DFT results

| formula | space group | case | method | remark | isotropic ¹⁷⁷Hf hyperfine coupling a [MHz] | axial ¹⁷⁷Hf hyperfine coupling b (A∥ = a + 2b) [MHz] |
|---|---|---|---|---|---|---|
| o-HfO₂ | Pca2₁ | silicon–oxygen defect pair (Si_{Hf}–Oᵢ), charge -1, spin 1/2, about C1 symmetry, nucleus: Hf with 8 O at 2.12 to 2.44 Å, 2.26 Å from the atom with the most spin | HSE | this charge is never the stable one; the electron may be partly the host's own; the isotropic part lacks core polarization | -17.9 | -0.92 |